- OH-terminated amorphous HfO2 (6.7 OH nm⁻²), surface Hf atom (bonded to 6 O, and to F of the adsorbate; 3.1 Å below the adsorbate-free surface's top heavy atom) beside intact adsorbed CF2, 0.84 nm⁻² coverage: PBEsol ΔSCF on r2SCAN+rVV10 geometries (remark: its lab check passed, but had no case like this; one small patch, and a learned potential made the glass; partly dissociated, with a bond stretched by over 18%; its calibration, in a metal, may not carry over; at best metastable, as a reacted form is lower; a bond of the surface opens; less sure for a transition metal in a compound) Hf 4f7/2 core-level binding energy (CLBE, from the surface's pre-adsorption vacuum level, aligned to one measured peak) 20.60 eV